Computed values

Q: What does optB88-vdW//rev-vdW-DF2 give for SiH3 adsorbed on Si-terminated MnP-type RhSi(011) (axes b < a < c) precovered with 4.4 PF3 per nm² (1.58 nm² cell) (remark: the same calculation in rev-vdW-DF2 missed its lab check on clean surfaces)?
A: The formation energy referenced to gas-phase SiH₄ and H₂ is -0.34 eV.